Ti2PdN (space group P63/mmc) was studied in hybrid DFT (HSE06), where its density of states within about 0.2 eV of the Fermi energy equals 0.593 states/eV per atom.